First-principles data

| formula | symmetry | system | theory | remark | result |
|---|---|---|---|---|---|
| rocksalt MgO | - | pair made of titanium at the magnesium position and boron at the magnesium position (TiMg–BMg) | DFT-HSE06 | B_Mg–Ti_Mg can rearrange into a lower defect | binding energy (positive if they attract) (Fermi level at the valence band's top) 0.08 eV; binding energy (positive if they attract) (Fermi level at mid-gap) 0.12 eV; binding energy (positive if they attract) (between neutral defects) 0.16 eV |
| α-quartz SiO2 | P3221 | Zr on Si's site next to a vacancy of Si | DFT-HSE06 | Zr_Si–v_Si can rearrange into a lower defect | binding energy (positive if they attract) (Zr_Si(0) + v_Si(0) → Zr_Si–v_Si(0)) 2.50 eV; binding energy (positive if they attract) (Zr_Si(0) + v_Si(-1) → Zr_Si–v_Si(-1)) 4.27 eV |
| HfZrO4 | Pc | pair made of tantalum at the hafnium position and strontium at the hafnium position (TaHf–SrHf), compositionally ordered alloy | DFT-HSE06 | Sr_Hf–Ta_Hf(-6) can rearrange into a lower defect; some electrons of Sr_Hf–Ta_Hf(-6) may be the host's own; Sr_Hf–Ta_Hf(-6) may not be converged; some electrons of Ta_Hf(-4) may be the host's own | binding energy (positive if they attract) (Fermi level at the conduction band's bottom) -0.72 eV |
| o-HfO2 | Pca2_1 | pair made of scandium at the hafnium position and aluminum at the hafnium position (ScHf–AlHf) | DFT-HSE06 | the host may rearrange around Al_Hf–Sc_Hf(0) | binding energy (positive if they attract) (Al_Hf(0) + Sc_Hf(0) → Al_Hf–Sc_Hf(0)) 1.30 eV |